First-principles data

A slab model of the (001) surface of Ca4LaSe5 (~15 Å slab cut parallel to the {100} planes of the cubic parent structure) was studied in DFT (PBEsol), where its lattice constant a equals 4.175 Å, its mean distance to the nearest neighbour equals 2.911 Å and its height between the outermost atoms equals 11.94 Å.
Within vdW-DF3-opt2, Cl6GeLi2Pb (R3, rhombohedral) is found to have a mean electron mass of 1.15 electron masses.
Within HSE06 hybrid DFT, Er substituting for W in tetragonal barium tungsten oxide (1 out of 4) is found to have a calculated gap between filled and empty levels of 2.065 eV, a net spin moment of the cell of 6 μB and a largest spin moment on one atom of 3.052 μB.
Within r2SCAN meta-GGA, Ca2Cu4Ga2La (C2/m, monoclinic) is found to have a lattice constant a of 10.46 Å, a lattice constant b of 4.272 Å, a lattice constant c of 8.245 Å, a density of 5.635 g/cm³, a mean distance to the nearest neighbour of 2.652 Å and a β of the conventional cell of 101.3 °.
TlSeO2F (P21/m) was studied in DFT (PBEsol), where its volume equals 19 Å³ per atom.
Within DFT (PBEsol), ilmenite-type zinc metagermanate (R-3, rhombohedral) is found to have a volume of 10 Å³ per atom.
Within r2SCAN meta-GGA, the (110) surface of Mg2Rh (Cmcm) (12.4 Å film) is found to have a surface energy of 1.4 J/m².
the chromium diarsenide (100) surface (C2/m, monoclinic) (t_film = 7.6 Å) was studied in r2SCAN meta-GGA, where its density of states within about 0.2 eV of the Fermi level equals 0.531 states/eV per atom, its spin polarisation near the Fermi level equals 42.18 % and its largest spin moment on one atom equals 3.134 μB.
Within PET-OMat-S (machine-learned potential), Co3Si (I4/mmm) is found to have a volume of 11 Å³ per atom.
Within vdW-DF-cx, the In4Rh3 (0001) surface (R-3m, rhombohedral) (t_film = 14.5 Å) is found to have a work function of 4.4 eV.
the Ti3W4 (010) surface (Fmm2, orthorhombic) (t_film = 11.3 Å) was studied in DFT (PBEsol), where its work function equals 4.7 eV.
Within TASK, Cs2H5N (Cm, monoclinic) is found to have a hole mass (harmonic mean over directions) of 1.605 m_e.